Formula  System  Theory  Remark  Pd 3d5/2 binding energy (referenced to the Fermi level, calibrated to one measured line) [eV]  Pd 3d5/2 core-level shift with respect to the substrate line [eV]
bare Pd(111) surface  surface Pd atom (bonded to H and 9 Pd, and to Si of the adsorbate; 0.1 Å above the adsorbate-free surface's top heavy atom) beside reacted SiH2I2 (split into SiH (on Pd), H (on Pd) and 2 × I (on Pd)), surface coverage 0.95 nm⁻²  RPBE ΔSCF on r2SCAN+rVV10 geometries  its lab check passed, but had no case like this; other products may be lower  335.98  0.90